Ga2AlAs3 [P3m1, trigonal], Ge incorporated on the As sublattice (GeAs) (next to 3 Al and 1 Ga), 1 in 12; PBE+D3(BJ) (remark: doubtful: it includes the strain energy of another functional's geometry); substitution energy 1.54 eV
Mo2SSe3 [P3m1], Sb substituting for Se (site 3 of 3), 1 in 12; DFT-LDA (remark: doubtful: it includes the strain energy of another functional's geometry); substitution energy 1.96 eV
ZrTi3N4 [Pm-3m], Pb substituting for Zr, 1 in 4; r2SCAN+rVV10 (remark: doubtful: it includes the strain energy of another functional's geometry); substitution energy 8.92 eV
HfN [P6_3/mmc, hexagonal], S incorporated on the N sublattice (SN), under -3% of biaxial strain in the (0001) plane, 1 in 18; rev-vdW-DF2 (remark: doubtful: it includes the strain energy of another functional's geometry); substitution energy 3.47 eV
Ga3Al3As5Sb [P3m1], Zn substituting for Al (site 2 of 3), 1 in 12; MACE-MPA-0 (machine-learned potential); substitution energy 0.76 eV
beta-AgI, Se incorporated on the I sublattice (SeI), 1 in 18; GGA-PBEsol; substitution energy 1.24 eV
CuS2 [Pa-3], P substituting for S, 1 in 16; MS2 (remark: doubtful: it includes the strain energy of another functional's geometry); substitution energy 0.26 eV
CsAg4Se3 [P4/mmm, tetragonal], N incorporated on the Se sublattice (NSe) (4-fold site), 1 in 12; vdW-DF-C09 (remark: doubtful: it includes the strain energy of another functional's geometry); substitution energy 3.49 eV
InGa2Al3P6 [Cm, monoclinic], Sn incorporated on the Ga sublattice (SnGa) (site 2 of 2), 1 in 6; SevenNet-l3i5+D3(BJ) (machine-learned potential); substitution energy 0.60 eV
Hf2ZrSe6 [P-3m1], P substituting for Se (site 1 of 3), 1 in 24; PBE+D3(BJ); substitution energy 1.77 eV
alpha-Pt2Si, Al incorporated on the Si sublattice (AlSi), 1 in 8; GGA-PBE (remark: doubtful: it includes the strain energy of another functional's geometry); substitution energy -0.64 eV
In2S3 [P61], Al substituting for In (5-fold site), 1 in 12; GGA-PBE (remark: doubtful: it includes the strain energy of another functional's geometry); substitution energy -1.20 eV
FeIn2S4 [I4_1/amd, tetragonal], O incorporated on the S sublattice (OS), 1 in 16; GGA-PBEsol; substitution energy -0.96 eV
CaMnAsBi [I-4m2, tetragonal], Ni incorporated on the Mn sublattice (NiMn), under +3% of biaxial strain in the (001) plane (on the ordered crystal's own axes), 1 in 10; PET-OMat-S (machine-learned potential); substitution energy -0.54 eV
NiAs-type ScTe [P63/mmc], Ti substituting for Sc, under +1% of biaxial strain in the (0001) plane, 1 in 18; r²SCAN (remark: doubtful: it includes the strain energy of another functional's geometry); substitution energy 1.12 eV
MgZn2O3 [P3m1, trigonal], Cu incorporated on the Mg sublattice (CuMg) (site 1 of 2), 1 in 6; r²SCAN (remark: doubtful: it includes the strain energy of another functional's geometry); substitution energy 5.06 eV
Al7P2As5 [R3m], Sn substituting for As (site 4 of 5), 1 in 15; PET-OMat-S (machine-learned potential); substitution energy 2.38 eV
LaP3O9 [C222_1, orthorhombic], N incorporated on the O sublattice (NO) (site 4 of 5), 1 in 18; GGA-PBEsol; substitution energy 5.26 eV
In5AlAs6 [P1], Sn substituting for In (site 2 of 5), 1 in 10; vdW-DF (remark: doubtful: it includes the strain energy of another functional's geometry); substitution energy 0.62 eV
quartz-type GeO2, In incorporated on the Ge sublattice (InGe), 1 in 9; PET-OMat-S+D3(BJ) (machine-learned potential); substitution energy 2.94 eV
TlAlPAs [R3m, rhombohedral], Cd incorporated on the Tl sublattice (CdTl) (next to 1 As and 3 P), 1 in 8; MACE-MPA-0 (machine-learned potential); substitution energy -0.37 eV
TiWCP [P-6m2, hexagonal], O incorporated on the P sublattice (OP) (next to 6 Ti), 1 in 8; GGA-PBE; substitution energy -1.53 eV
Li2TaNbS6 [Pmc21], W substituting for Ta, 1 in 4; PET-OMat-S (machine-learned potential); substitution energy 1.68 eV
KAlF4 [I-4m2, tetragonal], Sr incorporated on the K sublattice (SrK), 1 in 8; r2SCAN+rVV10; substitution energy 1.00 eV
ordered Ge1.5Si1.5N4 [P31c, trigonal], Sb incorporated on the Ge sublattice (SbGe), 1 in 6; r²SCAN; substitution energy 3.90 eV
ordered InSe0.5S0.5 [Pm, monoclinic], As incorporated on the S sublattice (AsS) (site 2 of 2), 1 in 8; r2SCAN+rVV10 (remark: doubtful: it includes the strain energy of another functional's geometry); substitution energy 1.86 eV
ordered In0.75Ga0.25As [R3m, rhombohedral], Sb incorporated on the As sublattice (SbAs) (site 4 of 4), 1 in 16; DFT-LDA (remark: doubtful: it includes the strain energy of another functional's geometry); substitution energy 0.54 eV
MgCdZnO3 [Imm2, orthorhombic], Cu incorporated on the Cd sublattice (CuCd), 1 in 5; GGA-PBE; substitution energy 1.54 eV
Mn2AlB2 MAB phase, Mo incorporated on the Mn sublattice (MoMn), 1 in 10; PET-OMat-S (machine-learned potential); substitution energy 0.48 eV
Sr2NCl [R-3m, rhombohedral], O incorporated on the N sublattice (ON), under +1% of biaxial strain in the (0001) plane, 1 in 7; r2SCAN+D3(BJ) (remark: doubtful: it includes the strain energy of another functional's geometry); substitution energy -2.82 eV
ordered Ga0.6Al0.4As [Cm, monoclinic], Zn incorporated on the Ga sublattice (ZnGa) (site 1 of 3), 1 in 9; MS2 (remark: doubtful: it includes the strain energy of another functional's geometry); substitution energy 0.92 eV
KHgSb [P-6m2], Ag substituting for Hg, 1 in 8; PET-OMat-S (machine-learned potential); substitution energy 0.18 eV